a-InGaZnO4 (cooling rate 3 K/ps), nearest metal to an H on metal at interstitial H (charge -1) by HSE06 ΔSCF on r2SCAN geometries (remark: not checked against measurements; a learned potential made the glass; without the cell's charged background, about 0.2 eV higher per unit of positive charge; most sites include a lasting rearrangement of the glass; most sites probably have a lower form) -> ΔE_B(In 3d) relative to the In average in the defect-free film (mean of 7 sites where the atom is In) -0.11 eV, In 3d binding energy minus its mean value in the defect-free film (minimum over 7 In sites) -0.37 eV, shift in In 3d core-electron binding energy (ΔCEBE) from the In average of the film without defects, maximum of 7 indium sites 0.57 eV, ΔE_B(Zn 2p) relative to the Zn average in the defect-free film (mean of 15 sites where the atom is Zn) -0.07 eV, Zn 2p binding energy minus its mean value in the defect-free film (minimum over 15 Zn sites) -0.60 eV, shift in Zn 2p core-electron binding energy (ΔCEBE) from the Zn average of the film without defects, maximum of 15 zinc sites 0.19 eV